At the DFT (PBEsol) level, diffusion of the interstitial O along the Σ9 (221)[1-10] symmetric tilt grain boundary in CsCl-type NiAl (remark: not checked against measurements) shows a segregation energy from the same defect in bulk NiAl (negative if bound) of -1.84 eV.